Computed values

crystal & system & method & remark & quadrupole coupling C_Q of ⁶⁷Zn [MHz] \\
\hline
amorphous InGaZnO4 cooled from the melt at 270 K/ps & Zn atom (bonded to 3 O; to 4 O without the defect; 2.18 Å from the defect) at an O vacancy holding two H (charge +2; as one H on metal and a hydroxyl; the missing O was bonded to 2 In, 1 Ga and 1 Zn; nearest metals Ga at 1.7 Å, Zn at 2.2 Å, In at 2.3 Å, In at 2.3 Å and In at 3.7 Å) & HSE06 on r2SCAN geometries & such values missed their lab check; a learned potential made the glass & 47.2 \\